Calculated properties

a-SiO₂ with a surface OH coverage of 4.1 per nm², reaction O-H* + MoO2Cl2 → O-MoO2Cl* + HCl at a full inhibitor layer of (dimethylamino)dimethyl(3,3,3-trifluoropropyl)silane (bound by SiMe2(C2H4CF3)(NMe2) + H* → SiC5H10F3* + C2H7N; 2.1 per nm²), 1.45 nm² periodic slab, gas held at 10 Pa by transition-state theory on optB88-vdW//r²SCAN+rVV10 (remark: not checked against measurements; an unconfirmed saddle; one patch of a glass that a learned potential made; the slab has a lower form; with estimated vibrations) => log₁₀ of the net reaction rate per surface site (s⁻¹) at 250 °C, side reactions ignored -3.2, log₁₀ of the net reaction rate per surface site (s⁻¹) at 400 °C, side reactions ignored -2.7, log₁₀ of the net reaction rate per surface site (s⁻¹) at 550 °C, side reactions ignored -2.3
hydroxylated rutile SnO₂ (110) slab with 4.7 terminal OH/nm² and 4.7 bridging OH/nm², reaction O-H* + MoO2Cl2 → O-MoO2Cl* + HCl at a full inhibitor layer of (dimethylamino)trimethylsilane (bound by SiMe3(NMe2) + H* → SiC3H9* + C2H7N; 2.3 per nm²), 1.29 nm² surface unit cell by rev-vdW-DF2//r²SCAN+rVV10 (remark: not checked against measurements; sensitive to the slab's thickness) => reaction energy including product desorption, relative to the separated reactants 1.21 eV
bare TiN(100) surface, MoO2Cl2 adsorbed on a full inhibitor layer of 1-octanethiol (bound by OctSH → C8H17S* + ½ H2; 5.6 per nm²), less one molecule per cell,, 1.78 nm² periodic slab, gas held at 10 Pa by transition-state theory on optB88-vdW//r²SCAN+rVV10 (remark: not checked against measurements; the adsorbed precursor has a lower state, perhaps behind a barrier; the reference layer relaxed to a lower form; with estimated vibrations) => log10 θeq of the intact molecule at 400 °C, neglecting reactions -9.2
amorphous Al₂O₃ bearing 7.2 fluorine atoms per square nanometer, reaction Hf(NEtMe)4 → Hf(NEtMe)3* + NEtMe* (Hf(NEtMe)4 = tetrakis(ethylmethylamido)hafnium), 2.22 nm² periodic slab, gas held at 10 Pa by transition-state theory on rev-vdW-DF2//r²SCAN+rVV10 (remark: this method missed its lab check on sticking probabilities; one patch of a glass that a learned potential made; the slab has a lower form) => log10 of the rate constant of the reverse reaction in s⁻¹ at 250 °C -6.4, log10 of the reactive sticking coefficient at 250 °C 0.0
bare Ru(0001), reaction RuO4 → RuO3* + O* at a full inhibitor layer of diethyl sulfide (bound by Et2S → C2H5S* + C2H5*; 2.5 per nm²), less one molecule per cell,, 1.57 nm² cell by optB88-vdW//r²SCAN+rVV10 (remark: not checked against measurements; the inhibitors move aside, over an unknown barrier) => final-state energy with products adsorbed, relative to reactants at infinite separation -4.41 eV
Si(100)-(2×1):H with one H per dimer atom, reaction Mo(NtBu)2(NMe2)2 → MoC12H30N4(H)* (in which the surface's Si-H bond parts, with what it took from the surface in brackets; Mo(NtBu)2(NMe2)2 = bis(tert-butylimido)bis(dimethylamido)molybdenum), 2.36 nm² surface unit cell by optB88-vdW//r²SCAN+rVV10 (remark: not checked against measurements) => final-state energy with products adsorbed, relative to reactants at infinite separation -0.61 eV
a-HfO₂ with a surface OH coverage of 6.7 per nm², reaction O-H* + Hf(NMe2)4 → O-Hf(NMe2)3* + HNMe2 (Hf(NMe2)4 = tetrakis(dimethylamido)hafnium) at a full inhibitor layer of phenylphosphonic acid (bound by PhPO3H2 + OH* → PC6H5O3* + H* + H2O; 3.3 per nm²), 1.19 nm² surface unit cell by HSE06-D3(BJ)//r²SCAN+rVV10 (remark: not checked against measurements; a lower path may exist; one patch of a glass that a learned potential made) => energy of the transition state with respect to the separated reactants 1.68 eV, surface reaction barrier starting from the adsorbed state 2.74 eV, transition-state destabilization by the inhibitor (positive if raised), inhibited minus uninhibited surface at their respective best sites 3.73 eV
clean tungsten (110) surface, WOCl4 adsorbed on a full inhibitor layer of butanethiol (bound by BuSH → C4H9S* + ½ H2; 6.1 per nm²), 1.48 nm² surface unit cell by transition-state theory on rev-vdW-DF2//r²SCAN+rVV10 (remark: not checked against measurements; the adsorbed precursor is ionized, so this holds only at about one per cell; with estimated vibrations) => Arrhenius E_des for intact molecular desorption at 400 °C 1.03 eV, base-10 logarithm of the rate constant for desorption of the intact molecule in s⁻¹ at 250 °C 6.8, base-10 logarithm of the rate constant for desorption of the intact molecule in s⁻¹ at 400 °C 9.0, base-10 logarithm of the rate constant for desorption of the intact molecule in s⁻¹ at 550 °C 10.4
clean cobalt (0001) surface, MoO2Cl2 adsorbed on a full inhibitor layer of butylphosphonic acid (bound by BuPO3H2 → PC4H10O3* + ½ H2; 5.4 per nm²), less one molecule per cell,, 1.47 nm² surface unit cell by r²SCAN+rVV10 (remark: not checked against measurements; it binds more strongly between the inhibitors) => non-dissociative adsorption energy (negative if bound) -0.65 eV
clean platinum (111) surface, reaction MoO2Cl2 → MoO2Cl* + Cl* at a full inhibitor layer of pyridine (bound by pyridine → C5H4N* + ½ H2; 4.2 per nm²), less one molecule per cell,, 1.67 nm² periodic slab, gas held at 10 Pa by transition-state theory on optB88-vdW//r²SCAN+rVV10 (remark: not checked against measurements; with estimated vibrations) => Arrhenius activation energy of the surface reaction starting from the adsorbed state at 400 °C 0.12 eV, log10 of the first-order rate constant for reaction of the adsorbed species, in s⁻¹, at 400 °C 12.3, log10 of the rate constant of the reverse reaction in s⁻¹ at 400 °C 12.5, log10(forward TOF / s⁻¹) at 400 °C, without the back reaction 4.2
bare cubic-phase TaN(100) with a distortion, reaction Ru(EtCp)(dmpd) → Ru(EtCp)* + dmpd* (Ru(EtCp)(dmpd) = (2,4-dimethylpentadienyl)(ethylcyclopentadienyl)ruthenium), 1.54 nm² surface unit cell by rev-vdW-DF2//r²SCAN+rVV10 (remark: not checked against measurements; its electronic state is in doubt; the ideal slab's distortion is peculiar to this cell) => final-state energy with products adsorbed, relative to reactants at infinite separation -3.18 eV
hydroxylated monoclinic ZrO2(-111), with 4.5 bridging OH per nm², carrying the product of O-H* + Ru(PhEt)(Et-chd) → O-Ru(PhEt)(Et-chd·H)*, reaction Ru(PhEt)(Et-chd·H)* + H2 → RuH(PhEt)* + Et-chd·H2, 1.33 nm² periodic slab, gas held at 10 Pa by transition-state theory on HSE06-D3(BJ)//r²SCAN+rVV10 (remark: not checked against measurements; a lower path may exist; its electronic state is in doubt; the saddle may be that of another motion; with estimated vibrations) => Arrhenius activation energy of the surface reaction starting from the adsorbed state at 250 °C 1.42 eV, log10 of the first-order rate constant for reaction of the adsorbed species, in s⁻¹, at 250 °C 0.3, log10 of the rate constant of the reverse reaction in s⁻¹ at 250 °C -3.2, log10 of the reactive sticking coefficient at 250 °C -12.3
model native oxide of Cu: Cu₂O(100), bridging OH coverage 5.6 per nm², reaction [C2H5O]* + HfCl4 → Cl* + [C2H5O]HfCl3 at a full inhibitor layer of ethanol (bound by EtOH + OH* → C2H5O* + H2O; 5.6 per nm²), less one molecule per cell,, 1.43 nm² surface unit cell by rev-vdW-DF2//r²SCAN+rVV10 (remark: not checked against measurements; from a constrained structure, not a true saddle; the top may be a constrained point on the way into the layer) => energy of the transition state with respect to the separated reactants 0.18 eV
native cobalt oxide, modelled as wurtzite CoO(0001) with 5.7 bridging OH/nm², tricarbonyl(trimethylenemethane)ruthenium adsorbed on a full inhibitor layer of (dimethylamino)trimethylsilane (bound by SiMe3(NMe2) + H* → SiC3H9* + C2H7N; 2.8 per nm²), less one molecule per cell,, 1.40 nm² surface unit cell by transition-state theory on HSE06-D3(BJ)//r²SCAN+rVV10 (remark: not checked against measurements; with estimated vibrations) => Arrhenius E_des for intact molecular desorption at 250 °C 0.74 eV, base-10 logarithm of the rate constant for desorption of the intact molecule in s⁻¹ at 150 °C 8.7, base-10 logarithm of the rate constant for desorption of the intact molecule in s⁻¹ at 250 °C 10.4, base-10 logarithm of the rate constant for desorption of the intact molecule in s⁻¹ at 350 °C 11.6
amorphous MoO₃ slab with a surface OH density of 4.1 per nm², modeling the native oxide on molybdenum, reaction O-H* + Hf(NMe2)4 → O-Hf(NMe2)3* + HNMe2 (Hf(NMe2)4 = tetrakis(dimethylamido)hafnium) at a full inhibitor layer of bis(dimethylamino)dimethylsilane (bound by SiMe2(NMe2)2 + H* → SiC4H12N* + C2H7N; 2.0 per nm²), less one molecule per cell,, 1.46 nm² periodic slab, gas held at 10 Pa by transition-state theory on r²SCAN+rVV10 (remark: not checked against measurements; from a constrained structure, not a true saddle; its electronic state is in doubt; one patch of a glass that a learned potential made; with estimated vibrations) => Arrhenius activation energy of the surface reaction starting from the adsorbed state at 250 °C 0.32 eV, log10(A / s⁻¹) for the reaction from the adsorbed state at 250 °C 13.6, log10 of the first-order rate constant for reaction of the adsorbed species, in s⁻¹, at 250 °C 10.5, log10 of the rate constant of the reverse reaction in s⁻¹ at 250 °C 1.2, log10 of the reactive sticking coefficient at 250 °C 0.0
amorphous TiO₂ with 4.1 OH·nm⁻² following the surface reaction O-H* + Ru(cymene)(chd) → O-Ru(cymene)(chd·H)*, reaction Ru(cymene)(chd·H)* + H2 → RuH(cymene)(chd·H)* + H* (with that H on an atom that held the fragment, and then RuC16H24 leaves to the gas), 1.46 nm² surface unit cell by r²SCAN+rVV10 (remark: one patch of a glass that a learned potential made) => partial charge of the reacting O atom at the transition state from Bader analysis -1.01 e, partial charge of the reacting Ru atom at the transition state from Bader analysis 0.86 e
2×1 reconstruction of the Si₀.₅Ge₀.₅ (100) surface terminated with one chlorine per dimerized atom, reaction Cl* + Si3H8 → H* + SiH(SiH3)2Cl, 1.22 nm² surface unit cell by ωB97M-V//r²SCAN+rVV10 (remark: not checked against measurements; one random arrangement of the alloy) => final-state energy with products adsorbed, relative to reactants at infinite separation -0.70 eV, reaction energy including product desorption, relative to the separated reactants -0.24 eV, desorption energy E_des of the gas-phase product 0.46 eV
clean CoSi₂(111) whose top three atomic planes are Si, Co and Si, in that order, reaction C4H9S* → C4H9* + S* at a full inhibitor layer of butanethiol (bound by BuSH → C4H9S* + H*; 3.6 per nm²), 1.10 nm² surface unit cell by RPBE//r²SCAN+rVV10 (remark: r2SCAN+rVV10 missed its lab check on layers' densities and losses; the products may lie far above their lowest places) => ΔEr (products adsorbed on the surface) -0.74 eV
amorphous Si3N4 with 4.3 NH2 and 4.3 NH per nm², reaction N-H* + Ru(acac)2(CO)2 → N-Ru(acac)(CO)2* + Hacac (Ru(acac)2(CO)2 = bis(acetylacetonato)dicarbonylruthenium), 2.33 nm² cell, gas at 10 Pa by transition-state theory on optB88-vdW//r²SCAN+rVV10 (remark: r2SCAN+rVV10 missed its lab check on sticking probabilities; its edge-sharing tetrahedra may be unusually reactive; one patch of a glass that a learned potential made; the saddle may be that of another motion; the slab has a lower form) => log₁₀ of the net reaction rate per surface site (s⁻¹) at 150 °C, side reactions ignored -8.1, log₁₀ of the net reaction rate per surface site (s⁻¹) at 250 °C, side reactions ignored -6.0, log₁₀ of the net reaction rate per surface site (s⁻¹) at 350 °C, side reactions ignored -4.9, log₁₀ of the net reaction rate per surface site (s⁻¹) at 450 °C, side reactions ignored -4.4
clean molybdenum (110) surface, reaction Ru(tmm)(CO)3 → Ru(tmm)(CO)2* + CO* (Ru(tmm)(CO)3 = tricarbonyl(trimethylenemethane)ruthenium) at a full inhibitor layer of acetic acid (bound by AcOH → C2H3O* + O* + ½ H2; 3.9 per nm²), less one molecule per cell,, 1.54 nm² periodic slab, gas held at 10 Pa by transition-state theory on r²SCAN+rVV10 (remark: not checked against measurements; from a constrained structure, not a true saddle; the inhibitors move aside, over an unknown barrier; the top is only an upper limit; the top may be a constrained point on the way into the layer; with estimated vibrations) => log10 of the first-order rate constant for reaction of the adsorbed species, in s⁻¹, at 250 °C -0.6
bare WC(0001), ending in W, reaction [C6H6N]* + Ru(tmm)(CO)3 → [C6H6N]Ru(tmm)(CO)2* + CO (Ru(tmm)(CO)3 = tricarbonyl(trimethylenemethane)ruthenium) at a full inhibitor layer of aniline (bound by aniline → C6H6N* + ½ H2; 3.4 per nm²), less one molecule per cell,, 0.88 nm² cell, gas at 10 Pa by transition-state theory on r²SCAN+rVV10 (remark: not checked against measurements; from a constrained structure, not a true saddle; the layer has a lower form; with estimated vibrations) => log10(A / s⁻¹) for the reaction from the adsorbed state at 250 °C 13.1, log10 of the first-order rate constant for reaction of the adsorbed species, in s⁻¹, at 250 °C -11.3
amorphous Ta2O5 with 4.7 OH per nm², reaction O-[C5H13O2Si]* + MoCl5 → O-MoCl4* + [C5H13O2Si]Cl at a full inhibitor layer of trimethoxy(propyl)silane (bound by Si(nPr)(OMe)3 + H* → SiC5H13O2* + CH4O; 1.6 per nm²), 1.27 nm² cell by rev-vdW-DF2//r²SCAN+rVV10 (remark: not checked against measurements; one patch of a glass that a learned potential made; the slab has a lower form) => final-state energy with products adsorbed, relative to reactants at infinite separation -0.46 eV, reaction energy including product desorption, relative to the separated reactants -0.15 eV
NiSi(010) (bare, space group Pnma, shortest axis b), reaction Ru(EtCp)2 → C14H17Ru* + H* (by C-H scission; Ru(EtCp)2 = bis(ethylcyclopentadienyl)ruthenium), 1.13 nm² surface unit cell by r²SCAN+rVV10 (remark: crowded by its periodic images; the slab has a lower form) => C–H separation at the saddle point for the bond that breaks 1.64 angstrom, TS imaginary frequency (lower bound) 736 cm-1
amorphous WO₃, OH coverage 4.1 nm⁻² (native WOx model), reaction [C4H9O3P]H* + HfCl4 → [C4H9O3P]HfCl3* + HCl at a full inhibitor layer of butylphosphonic acid (bound by BuPO3H2 + OH* → PC4H10O3* + H2O; 1.4 per nm²), 1.46 nm² surface unit cell by ωB97M-V//r²SCAN+rVV10 (remark: not checked against measurements; one patch of a glass that a learned potential made) => reaction energy including product desorption, relative to the separated reactants -0.89 eV